DFT results

An O atom (bonded to 2 Hf at 2.08 to 2.14 Å and 1 Ti at 2.08 Å; 2.5 Å from the defect's centre; 2.0 Å into the monoclinic HfO2(010) from the electrode's outer plane) at an O vacancy (2.0 Å into the monoclinic HfO2(010) from the electrode's outer plane) in a stack of stack of HfO2 (monoclinic, (010) orientation) between TiN(001) electrodes with its oxygen content raised by 3.7 atoms/nm² was studied in r2SCAN ΔSCF (remark: atoms' shifts narrowly missed their lab check; one small model of the interface; a lower structure may be missing), where its O 1s core-level shift (CLS) referenced to the same atom in the defect-free cell equals 0.12 eV.

Within HSE06 ΔSCF on r2SCAN+rVV10 geometries, an O atom (in Cl3HfOZn; bonded to Zn and Hf) of the adsorbed product of the step Zn-O-H* + HfCl4 → Zn-O-HfCl3* + HCl (earlier: ZnMe2 binds at O-H and loses Me as CH4, then H2O replaces the grafted group's Me with OH, releasing CH4) on α-cristobalite SiO2(101) with 4.9 Q³ silanols/nm² (coverage 0.61 × 10¹⁴ cm⁻²) (remark: not checked against measurements; the product may have lower forms) is found to have a ΔE_B(O 1s) relative to O bound to 2 H in H2O(g) of -3.48 eV.

An O atom (neighbours Zn at 2.01 Å (which has 5 O), In at 2.15 Å (5 O), In at 2.22 Å (6 O), In at 2.24 Å (5 O)) in amorphous phase of In-Ga-Zn-O with 4:2:3 cation stoichiometry (quenched sample no. 5, free of defects) was studied in r2SCAN ΔSCF (remark: not checked against measurements; a learned potential made the glass), where its O 1s XPS binding energy shift vs. the mean over O atoms in the defect-free film equals -0.22 eV.

A random atom in amorphous phase of In-Ga-Zn-O with 2:1:3 cation stoichiometry (defects: none) was studied in HSE06 ΔSCF on r2SCAN geometries (remark: not checked against measurements; a learned potential made the glass), where its O 1s XPS binding energy shift from the oxygen average of the defect-free film, mean of the 4 sites coordinated to 3 In and 1 Zn equals -0.06 eV, its average O 1s chemical shift for oxygen bonded to 1 In, 1 Ga and 2 Zn (3 sites, relative to the mean oxygen binding energy in the defect-free film) equals 0.09 eV, its mean Zn 2p core-level binding-energy shift over 4 sites (relative to the Zn mean in the defect-free film) equals 0.25 eV, its Zn 2p core-level binding energy shift relative to the Zn average in the defect-free film (minimum over 4 sites) equals -0.05 eV, its Zn 2p core-level shift (CLS) from the mean Zn 2p BE of the defect-free film, maximum across 4 sites equals 0.90 eV and its 1σ width of the Zn 2p core-level shift (CLS) distribution for 4 sites equals 0.43 eV.

An O atom (bonded to H and C, and to Zr of the surface) of intact adsorbed acetic acid on pristine monoclinic ZrO2(-111) (coverage 0.75 × 10¹⁴ cm⁻²) was studied in HSE06 ΔSCF on r2SCAN+rVV10 geometries (remark: not checked against measurements; at best metastable, as a reacted form is lower), where its ΔE_B(O 1s) referenced to gas-phase AcOH (O bonded to H and C) equals -1.71 eV.

Within HSE06 ΔSCF on r2SCAN geometries, an O atom (neighbours In at 2.05 Å (which has 5 O), In at 2.08 Å (6 O), In at 2.12 Å (6 O); 3.73 Å from the defect) at an O vacancy (charge 0; the missing O was bonded to 2 In and 1 Ga; nearest metals Ga at 1.1 Å, In at 2.0 Å, In at 3.0 Å, Zn at 3.2 Å and In at 3.6 Å) in a-InGaZnO4 obtained at a quenching rate of 270 K ps⁻¹ (remark: not checked against measurements; a learned potential made the glass; includes a lasting rearrangement of the glass) is found to have an O 1s XPS binding energy shift vs. the mean over O atoms in the defect-free film of -0.70 eV.

An O atom (neighbours Ga at 1.85 Å (which has 4 O), Ga at 1.90 Å (3 O), Ga at 1.93 Å (4 O); 2.2 Å from the defect) at an O vacancy (charge 0; the missing O was bonded to 4 Ga; nearest metals Ga at 1.8 Å, Ga at 2.1 Å, Ga at 2.3 Å, Ga at 2.3 Å and Ga at 3.2 Å) in amorphous ternary oxide containing indium and gallium in a mole ratio of 1 to 2 was studied in LAK ΔSCF on r2SCAN geometries (remark: not checked against measurements; a learned potential made the glass), where its O 1s XPS binding energy shift vs. the mean over O atoms in the defect-free film equals 0.59 eV.

Within r2SCAN ΔSCF, an O atom (bonded to 4 Al at 1.82 to 2.08 Å; 3.1 Å into the amorphous Al2O3 from the electrode's outer plane) in a stack of Mo(110)/a-Al2O3/Mo(110) (remark: atoms' shifts narrowly missed their lab check; one small model of the interface; the stack has a lower, rebuilt form; the shift's zero is unsure by a few tenths of an eV) is found to have an O 1s core-electron binding energy shift (ΔCEBE), zeroed at the mean for amorphous Al2O3 lying 3 to 5.5 Å from the metal of -0.08 eV.

An O atom (in C3H8AlO2; bonded to C and Al; accepting an H bond from O) of the adsorbed product of the step O-AlMe(OiPr)* + H2O → O-Al(OH)(OiPr)* + CH4 (earlier: AlMe2(OiPr) monomer binds at O-H and loses Me as CH4) on α-Al2O3 (0001) (hydroxylated, bridging OH: 15.3 nm⁻²) (coverage 0.73 × 10¹⁴ cm⁻²) was studied in PBEsol ΔSCF on r2SCAN+rVV10 geometries (remark: not checked against measurements; the product may have lower forms), where its ΔBE(O 1s) vs. O bonded to C and Al in AlMe2(OiPr)(g) equals -1.89 eV.

An O atom (bonded to C, and to Si of the surface) of intact adsorbed acetone on adsorbate-free (111) surface of CoSi2 with Si/Co/Si as its top three atomic layers (coverage 0.91 × 10¹⁴ cm⁻²) was studied in RPBE ΔSCF on r2SCAN+rVV10 geometries (remark: not checked against measurements; a bond of the surface opens), where its core-level O 1s binding-energy shift (relative to O bonded to C in gaseous acetone, after adding the adsorbate-free surface's work function) equals -2.02 eV.

Al on Hf's site next to interstitial H in monoclinic HfO2 (P21/c) (charge -2, atom: O with 1 Al at 1.94 Å and 2 Hf at 2.01 to 2.06 Å, 1.9 Å from the defect) was studied in HSE06 ΔSCF on r2SCAN geometries (remark: such values missed their lab check), where its O 1s core-level shift relative to the same site in the perfect crystal equals -0.68 eV and its O 1s core-level shift with respect to the site-averaged pristine bulk value equals -0.94 eV.

Within PBEsol ΔSCF on HSE06 geometries, an O atom (bonded to 2 Si at 1.62 to 1.64 Å with an angle of 131°; 3.9 Å from the defect's centre; 1.7 Å into the Si from the interface) at a regular Si-Si bond with added H (charge 0; spin moment 1 μB; 0.5 Å into the Si from the interface) in a stack of model structure 3 for the SiO2-on-Si(001) system (remark: atoms' shifts narrowly missed their lab check; one small model of the interface; the mean of any spin-split line; the passivant doesn't stay bonded at the defect; the named bond stays whole, and another breaks; includes this model's interface dipole) is found to have an O 1s binding energy shift relative to the average inside the defect-free amorphous SiO2 of -1.54 eV.

An O atom (in C5MoO5; bonded to C; 3.6 Å above the adsorbate-free surface's top heavy atom; one of 2 alike) of reacted Mo(CO)6 (split into C5MoO5 (on Mo and O) and CO (on Mo)) on Mo(110) with one threefold-site O atom per two top-layer Mo atoms (2×1 periodicity) (coverage 0.89 × 10¹⁴ cm⁻²) was studied in PBEsol ΔSCF on r2SCAN+rVV10 geometries (remark: not checked against measurements; other products may be lower), where its core-level shift (CLS) of O 1s, after addition of the surface's pre-adsorption work function, with respect to O bound to C in the free hexacarbonylmolybdenum(0) molecule equals -1.92 eV.

Within HSE06 ΔSCF, an O atom (bonded to 2 Si at 1.60 to 1.61 Å with an angle of 152°; 5.2 Å into the amorphous SiO2 from the interface at the N face (000-1) of GaN) in a stack of SiO2 on the polar faces of GaN (remark: atoms' shifts narrowly missed their lab check; one small model of the interface) is found to have an O 1s BE shift (reference: mean peak position inside the amorphous SiO2 film) of -0.12 eV.

An O atom (neighbours In at 2.04 Å (which has 5 O), In at 2.12 Å (6 O), In at 2.13 Å (5 O); 2.6 Å from the defect) at an O vacancy (charge +2; the missing O was bonded to 4 In; nearest metals In at 2.3 Å, In at 2.5 Å, In at 2.5 Å, In at 2.6 Å and In at 3.1 Å) in In2O3 in the amorphous phase was studied in HSE06 ΔSCF on r2SCAN geometries (remark: not checked against measurements; a learned potential made the glass; without the cell's charged background, about 0.2 eV higher per unit of positive charge), where its O 1s XPS binding energy shift vs. the mean over O atoms in the defect-free film equals 0.01 eV.

Within PBEsol ΔSCF on r2SCAN geometries, an added O atom (bonded to 4 Ti at 1.90 to 1.91 Å; 3.2 Å into the electrode from the electrode's outer plane) at interstitial O (3.2 Å into the electrode from the electrode's outer plane) in a stack of TiN(001)/a-Al2O3/TiN(001) MIM structure with 5.2 added oxygen atoms per nm² (remark: atoms' shifts narrowly missed their lab check; one small model of the interface; the stack has a lower, rebuilt form; the shift's zero is unsure by a few tenths of an eV; includes this model's interface dipole) is found to have an O 1s XPS peak shift toward higher binding energy relative to the mean line of defect-free a-Al2O3 at 3–5.5 Å from the metal of -0.14 eV, an initial-state contribution to the O 1s core-level shift relative to the average line 3 to 5.5 Å from the metal in defect-free amorphous Al2O3 of 1.65 eV and a core-hole screening contribution to the O 1s binding energy shift, referenced to the average over sites 3–5.5 Å from the metal in defect-free a-Al2O3 of -1.79 eV.

An O atom (bonded to H and C; donating an H bond to N) of intact adsorbed acetic acid on bare GaN (10-10) substrate (coverage 1.01 × 10¹⁴ cm⁻²) was studied in PBEsol ΔSCF on r2SCAN+rVV10 geometries (remark: not checked against measurements; at best metastable, as a reacted form is lower), where its ΔE_B(O 1s) referenced to gas-phase AcOH (O bonded to H and C) equals -3.63 eV.

Within r2SCAN ΔSCF on HSE06 geometries, an O atom (bonded to 3 Al at 1.73 to 1.89 Å; 2.7 Å from the defect's centre; 5.2 Å into the amorphous Al2O3 from the interface at the Ga face (0001) of Al0.25Ga0.75N) at an O vacancy (charge +2; 3.2 Å into the amorphous Al2O3 from the interface at the N face (000-1) of Al0.25Ga0.75N) in a stack of Al2O3 on Al0.25Ga0.75N(0001) (remark: atoms' shifts narrowly missed their lab check; one small model of the interface; the glass has partly ordered; includes a wider rearrangement of the stack; atoms move off their sites) is found to have an O 1s core-level shift (CLS) referenced to the same atom in the defect-free cell of 1.36 eV.

An O atom (neighbours Zn at 1.95 Å (which has 4 O), In at 2.18 Å (6 O), In at 2.20 Å (4 O), In at 2.23 Å (5 O); 2.85 Å from the defect) at an O vacancy holding two H (charge 0; as two H on metals; the missing O was bonded to 2 In and 2 Zn; nearest metals Zn at 1.8 Å, In at 2.2 Å, In at 2.4 Å, Zn at 3.0 Å and Ga at 3.4 Å) in amorphous phase of In-Ga-Zn-O with 1:1:2 cation stoichiometry was studied in LAK ΔSCF on r2SCAN geometries (remark: not checked against measurements; a learned potential made the glass), where its O 1s XPS binding energy shift vs. the mean over O atoms in the defect-free film equals 0.34 eV.

Within PBEsol ΔSCF on HSE06 geometries, an O atom (bonded to 2 Si at 1.65 to 1.66 Å with an angle of 121°; 2.8 Å from the defect's centre; 1.0 Å into the amorphous SiO2 from the interface at the Si face (0001) of 4H-SiC) at an O dangling bond (backed by one Si) with F in place of the O (charge 0; 3.3 Å into the amorphous SiO2 from the interface at the Si face (0001) of 4H-SiC) in a stack of SiO2/4H-SiC structure with polar interfaces (remark: atoms' shifts narrowly missed their lab check; one small model of the interface) is found to have an O 1s core-level shift (CLS) referenced to the same atom in the defect-free cell of -0.37 eV, an initial-state part of the defect-induced O 1s BE shift (same atom, with vs. without the defect) of -0.44 eV and a screening part of the defect-induced O 1s core-level shift (same atom, with vs. without the defect) of 0.07 eV.

Within HSE06 ΔSCF on r2SCAN geometries, an O atom (neighbours In at 2.11 Å (which has 6 O), In at 2.17 Å (6 O), In at 2.17 Å (6 O)) in amorphous In-Ga oxide (In:Ga = 3:1) (defect-free, quenched sample 4) (remark: not checked against measurements; a learned potential made the glass) is found to have an O 1s XPS binding energy shift vs. the mean over O atoms in the defect-free film of -0.46 eV.

Within r2SCAN ΔSCF on HSE06 geometries, an O atom (bonded to 1 H at 0.96 Å and 2 Al at 1.81 to 1.87 Å; bonded to the added H; 3.6 Å into the amorphous Al2O3 from the interface) at interstitial H (charge +1; 4.2 Å into the amorphous Al2O3 from the interface) in a stack of amorphous Al2O3 on bixbyite In2O3(001) (remark: atoms' shifts narrowly missed their lab check; one small model of the interface; includes a wider rearrangement of the stack) is found to have an O 1s core-level shift (CLS) referenced to the same atom in the defect-free cell of 2.44 eV.

An O atom (bonded to 2 Al at 1.72 to 1.74 Å with an angle of 149°; 1.6 Å from the defect's centre; 5.1 Å into the amorphous Al2O3 from the interface) at an O vacancy (charge +2; 4.5 Å into the amorphous Al2O3 from the interface) in a stack of Al2O3 on cation-terminated In0.5Ga0.5As(001) was studied in r2SCAN ΔSCF on HSE06 geometries (remark: atoms' shifts narrowly missed their lab check; one small model of the interface; the alloy is an ordered stand-in), where its O 1s binding energy shift relative to the average inside the defect-free amorphous Al2O3 equals -0.04 eV.

Within HSE06 ΔSCF on r2SCAN+rVV10 geometries, an O atom (bonded to H and C, and to Si of the surface) of intact adsorbed MeOH on bare Si0.5Ge0.5(100), with buckled dimers (p(2×2)) (coverage 0.82 per nm²) (remark: not checked against measurements; one random arrangement of the alloy; less sure, as electrons probably drifted into a level that the hole pulls down) is found to have an O 1s core-electron binding energy shift (ΔCEBE) relative to O bonded to H and C in an isolated methanol molecule of 0.59 eV.

An O atom (bonded to O, and to 2 Cu of the surface; one of 2 alike) of intact adsorbed O3 on clean Cu(111) (coverage 1.14 × 10¹⁴ cm⁻²) was studied in PBEsol ΔSCF on r2SCAN+rVV10 geometries (remark: not checked against measurements; at best metastable, as a reacted form is lower), where its O 1s XPS BE shift (ref. O bonded to O in O3 gas, adsorbate-free surface WF added) equals -5.89 eV.

Within r2SCAN ΔSCF on HSE06 geometries, an O atom (bonded to 3 Hf at 2.00 to 2.08 Å; 2.4 Å from the defect's centre; 5.1 Å into the amorphous HfO2 from the interface) at an O vacancy (charge 0; 5.5 Å into the amorphous HfO2 from the interface) in a stack of a-HfO2/a-SiO2 stack (remark: atoms' shifts narrowly missed their lab check; one small model of the interface) is found to have an O 1s core-level shift (CLS) referenced to the same atom in the defect-free cell of 0.12 eV.

An O atom (bonded to 2 Al at 1.81 to 1.92 Å and 2 Zn at 1.99 to 2.08 Å; 3.0 Å from the defect's centre; 0.2 Å into the amorphous Al2O3 from the interface) at C on O's site with added H (charge -1; 1.6 Å into the amorphous InGaZn4O7 from the interface) in a stack of amorphous Al2O3 on amorphous InGaZn4O7 was studied in HSE06 ΔSCF (remark: atoms' shifts narrowly missed their lab check; one small model of the interface; a lower structure may be missing), where its O 1s core-level shift (CLS) referenced to the same atom in the defect-free cell equals -0.31 eV.

Within HSE06 ΔSCF on r2SCAN+rVV10 geometries, an O atom (bonded to H and C, and to Zn of the surface; accepting an H bond from O, donating an H bond to O) of intact adsorbed EtOH on hydroxylated wurtzite ZnO(0001), with 5.6 bridging OH per nm² (coverage 0.92 per nm²) (remark: not checked against measurements; the slab has an unscreened polarization field; at best metastable, as a reacted form is lower; a bond of the surface opens) is found to have a core-level O 1s binding-energy shift (relative to O bonded to H and C in gaseous EtOH) of -3.26 eV.

Within r2SCAN ΔSCF, an O substitutional adjacent to an As substitutional in diamond (C) (charge +1, atom: O with 2 C at 1.42 Å and 1 As at 1.77 Å, part of the defect) (remark: such values missed their lab check) is found to have an O 1s XPS chemical shift vs. interstitial O (q = 0) of 2.27 eV, an initial-state component of the O 1s XPS chemical shift, referenced to the oxygen interstitial in the 0 charge state of 3.23 eV and a final-state contribution to the O 1s core-level shift relative to interstitial O in charge state 0 of -0.96 eV.

Within LAK ΔSCF on r2SCAN geometries, an O atom (bonded to 3 Hf at 2.06 to 2.10 Å; 3.5 Å into the monoclinic HfO2(010) from the electrode's outer plane) in a stack of monoclinic HfO2(010) between Mo(110) electrodes (remark: atoms' shifts narrowly missed their lab check; one small model of the interface; the shift's zero is unsure by a few tenths of an eV) is found to have an O 1s binding energy shift relative to the average in monoclinic HfO2(010) at 3 to 5.5 Å from the metal of -0.11 eV.

Within r2SCAN ΔSCF, an O atom (bonded to 4 Hf at 2.07 to 2.36 Å; 5.0 Å into the monoclinic HfO2(001) from the electrode's outer plane) in a stack of monoclinic HfO2(001) slab confined between the (001) faces of two TaC electrodes (remark: atoms' shifts narrowly missed their lab check; one small model of the interface; the shift's zero is unsure by a few tenths of an eV) is found to have an O 1s binding energy shift relative to the average in monoclinic HfO2(001) at 3 to 5.5 Å from the metal of 0.36 eV.

Within PBEsol ΔSCF on r2SCAN geometries, a Ga vacancy adjacent to Al on the Ga site in beta-Ga2O3 (charge -3, on the Ga site with 4 O at 1.84 to 1.87 Å, atom: O with 1 Al at 1.87 Å and 2 Ga at 1.91 Å, 1.8 Å from the defect) (remark: such values missed their lab check) is found to have an O 1s core-level shift relative to the same site in the perfect crystal of -1.80 eV and an O 1s core-level shift with respect to the site-averaged pristine bulk value of -2.02 eV.